{"compound": "YIn₃N₄", "space_group": "Pm3̄m", "system": "C substituting for N (next to 6 In), doped with 6.25% carbon", "method": "PBEsol", "electronic DOS in a window of about ±0.4 eV centered on the Fermi energy [states/eV per atom]": 0.329}
{"compound": "Y₄AsSe₃", "space_group": "Pm3̄m", "method": "r2SCAN", "electronic DOS in a window of about ±0.4 eV centered on the Fermi energy [states/eV per atom]": 0.438}
{"compound": "TiTaRuCo", "space_group": "Pmmm", "system": "W substituting for Ta, 1 out of 8", "method": "WC", "electronic DOS in a window of about ±0.4 eV centered on the Fermi energy [states/eV per atom]": 0.853, "spin polarization near the Fermi level [%]": 10.61, "net μ_spin per cell [μB]": 13.11, "largest on-site spin moment [μB]": 1.313}
{"compound": "Ti₂Rh", "space_group": "I4/mmm", "method": "LDA", "electronic DOS in a window of about ±0.4 eV centered on the Fermi energy [states/eV per atom]": 0.670}
{"compound": "AlB2-type TiB₂", "space_group": "P6/mmm", "system": "Re substituting for Ti, 1 out of 8", "method": "MS0", "electronic DOS in a window of about ±0.4 eV centered on the Fermi energy [states/eV per atom]": 0.240}
{"compound": "A15 Mo₃Ge", "system": "W substituting for Mo, 1 out of 24", "method": "r²SCAN+SOC", "electronic DOS in a window of about ±0.4 eV centered on the Fermi energy [states/eV per atom]": 0.481}
{"compound": "TiMo₅IrAg", "space_group": "Pmm2", "system": "Pt substituting for Ag, 1 out of 4", "method": "r²SCAN+rVV10+SOC", "electronic DOS in a window of about ±0.4 eV centered on the Fermi energy [states/eV per atom]": 0.927}
{"compound": "Zr₂NbSi₂", "space_group": "P4/mbm", "system": "neutral interstitial H atom, 30-atom host supercell", "method": "r²SCAN+D3(BJ)-ATM", "electronic DOS in a window of about ±0.4 eV centered on the Fermi energy [states/eV per atom]": 0.393}